DFT results

Crystal	Space group	System	Theory	Mean atomic volume [A^3/atom]
TaW5O18(NO2)	Cmm2, No. 35	-	r²SCAN+U	13.6
Li3Mn4FeNi3CuGe4	P-43m, No. 215	-	r²SCAN	12.5
K2TaNbO6	R3m, No. 160	-	r²SCAN	12.8
K2TlSb	Fm-3m, No. 225	-	r²SCAN+rVV10	34.2
CaTm12H4O11F12	P3m1, No. 156	-	r²SCAN	12.4
TaBeB	I-4m2	-	r²SCAN	9.9
TaFeRuIn	F-43m, No. 216	no spin	r²SCAN+rVV10	14.9
MgTiTeO6	P312, No. 149	-	r²SCAN+U	11.2
BaMgI4	Pnma	-	r²SCAN+rVV10	44.3
Li2Zr2Rh2TlSb	I-42d	-	r²SCAN+rVV10	16.7
MgHg2ZnSe4	I-42m, No. 121	-	r²SCAN+rVV10	26.5
RuBe3	P21/c	-	r²SCAN	9.0